Calculated properties

Calculations on cubic boron arsenide (F4̄3m) (under uniaxial compression along [100], all other stress components relaxed) with r2SCAN meta-GGA yield a B-As bond length (most elongated or least shortened bond) under a compressive strain of 10% of 2.043 Å, a B-As bond length (most elongated or least shortened bond) under a compressive strain of 12% of 2.042 Å, a B-As bond length (most elongated or least shortened bond) under a compressive strain of 14% of 2.042 Å, a B-As bond length (most elongated or least shortened bond) under a compressive strain of 16% of 2.043 Å, a B-As bond length (most elongated or least shortened bond) under a compressive strain of 18% of 2.045 Å and a B-As bond length (most elongated or least shortened bond) under a compressive strain of 20% of 2.048 Å.